r²SCAN+rVV10 gives a C atom (in C2H5; bonded to 2 H and C, and to 2 Ru of the surface) of reacted RuCpEt(CO)2 (split into C7H5O2Ru (on Ru) and C2H5 (on Ru)) on (2×2)-O_hcp/Ru(0001) at θ_O = 0.25 (coverage 0.99 per nm²) (remark: other products may be lower) a bond distance R(C–H) of 1.11 angstrom, a length of the C–C bond of 1.52 angstrom, a distance from C to the nearest surface Ru atom of 2.16 angstrom, a longest C–Ru bond length to the surface of 2.50 angstrom and a vertical distance above the highest heavy atom of the adsorbate-free surface of 0.8 angstrom.
rev-vdW-DF2//r²SCAN+rVV10 gives the reaction Zr* + 4 F* + TMEDA(g) → Zr vacancy + ZrF4(TMEDA)(g) (TMEDA = tetramethylethylenediamine) at a top Zr atom (originally bonded to 6 F) on β-ZrF4(-111) (1.80 nm² cell) (remark: not checked against measurements) a ΔE_overall per atom removed of 0.26 eV.
HSE06 (partly with r²SCAN force constants) + T-matrix and Boltzmann transport gives Cl on O's site in β-Ga2O3 [C2/m] (threefold (two octahedral Ga neighbors) O site, charge +1, no free-carrier scattering, averaged over directions) (remark: the same calculation in r2SCAN missed its lab check on dopants that give free carriers; the defect's scattering is probably a little low) a n_defect for a 10% reduction in κL at room temperature of 1.1e+20 per cm³.
r²SCAN + T-matrix and Boltzmann transport gives a F atom occupying an O lattice site (F_O) in sapphire (alumina) (charge +1, no free-carrier scattering, averaged over directions) (remark: this method missed its lab check on dopants that give free carriers; the defect's scattering is probably a little low) a kL (300 K, defect conc. 1e17 cm⁻³) of 39.5 W m-1 K-1, a phononic thermal conductivity at room temperature with 1 × 10¹⁸ defects per cubic centimeter of 39.5 W m-1 K-1, a κL at room temperature with 1 × 10¹⁹ defects/cm³ of 39.2 W m-1 K-1, a κL at room temperature with 1 × 10²⁰ defects/cm³ of 36.9 W m-1 K-1 and a lattice thermal conductivity (LTC) with 1 × 10^21 defects/cm^3 at room temperature of 27.0 W m-1 K-1.
r²SCAN+rVV10 gives NH3 adsorbed on Si(100)-(2×1), with one OH and one H on each dimer, and every OH on the same side of the row (coverage 0.85 per nm², intact) a q_ads (Bader, net) of 0.06 e and an adsorbate-induced shift of the vacuum level of -0.14 eV.
DFT (r2SCAN) predicts that K_i migration in wurtzite zinc oxide (path: the lowest for long-range travel within one plane, charge +1) (remark: a rival form or path lies close; it may have changed its form; not checked against measurements) has an Em at -2% biaxial (001) in-plane strain of 0.772 eV.
r²SCAN+rVV10 predicts that Br2 adsorbed on a free monolayer of MoS2 (coverage 0.72 per nm², intact) has a q_ads (Bader, net) of -0.11 e and an adsorbate-induced shift of the vacuum level of 0.44 eV.
B2GP-PLYP-D3(BJ)//ωB97X-D3(BJ) gives the gas-phase dissociative ionization e⁻ + SbH3 → SbH2 + H⁺ + 2 e⁻ (remark: not checked against measurements) a minimum energy thermochemically required for the reaction at 0 K of 16.28 eV.